Crystal; Space group; Theory; Cell volume per atom [Å³/atom]
Ni4P3S5; R3, no. 146; DFT (r2SCAN); 14.2